r²SCAN predicts that ScZr5In2 (space group Pbam) has a magnitude of the In quadrupole coupling constant of 10.2 MHz and a position of the highest-frequency peak in the indium NQR spectrum of 1.56 MHz.
r²SCAN gives NbPd$_9$Cu$_2$ (space group P4/mmm, tetragonal) a magnitude of the Cu quadrupole coupling constant of 1.06 MHz and a position of the highest-frequency peak in the copper NQR spectrum of 0.530 MHz.